Calculated properties

## 1T-TaS2 (space group P-3m1, #164)
r2SCAN+D3(BJ) results
lowest optical-branch frequency at the BZ center (negative for an imaginary mode): 224.8 cm⁻¹

## Pb3SeTe2 (space group P-3m1)
HSE results
cell volume per atom: 32.8 Å³ per atom

## RbNa2P (space group Fm-3m)
MACE-MPA-0 (machine-learned potential) results
remark: without LO-TO splitting
top zone-centre optical mode: 153 cm⁻¹

## ScAs3Te6 (space group R3m, #160)
HSE06+D3(BJ) results
elastic stiffness coefficient c13: 31.98 GPa
elastic stiffness coefficient c33: 70.33 GPa
elastic stiffness coefficient c44: 43.83 GPa
Voigt-Reuss-Hill Poisson ratio ν_VRH: 0.221